First-principles data

| Crystal | Space group | Theory | Vacuum work function [eV] |
|---|---|---|---|
| hexagonal BCSc(0001) | P63/mmc, hexagonal | r²SCAN | 3.8 |